First-principles data

mercury cadmium nickel oxide (Hg8Cd7NiO16) (C2/m); hybrid DFT (HSE06); calculated band gap Eg: 1.94 eV
Na2HgSiTe4 (I-42m), Sb at the Te position; r2SCAN+rVV10, against HSE06's band edges; deepest defect level measured from the nearest band edge: 0.38 eV; defect donor level below the conduction band edge: 0.38 eV; energy of the defect's acceptor level (E_VBM = 0): 0.70 eV; classical capture barrier: 0.13 eV; peak position of the acceptor luminescence band: 0.39 eV
copper phosphide (CuP2) (P2_1/c); DFT (r2SCAN); calculated smallest valence-to-conduction band separation at the same k-point: 1.01 eV
BaAs2S4 (Cc); HSEsol; ΔEf: -0.81 eV/atom
InRhO3 perovskite; DFT (r2SCAN); ΔEf: -1.33 eV/atom
BaRhF5 (C2/c), start: r²SCAN; GW (G0W0 from r2SCAN); calculated band gap Eg: 3.74 eV
HgBeTe2 (I-42d); hybrid DFT (HSE06); HSE06 hole complexity factor: 1.3; minimum effective mass of holes over all directions at the HSE06 level: 0.43 mₑ; mh* in the heaviest direction (HSE06): 0.45 mₑ; min[E_VB1(k) − E_VB2(k)] for the top two valence bands near the VBM (HSE06): 0.01 eV; assured hole Fermi surface complexity factor (HSE06): 1.3; assured hole density-of-states effective mass (HSE06): 0.54 mₑ
V12Ni (R-3m); DFT (r2SCAN); calculated band gap Eg: 0.00 eV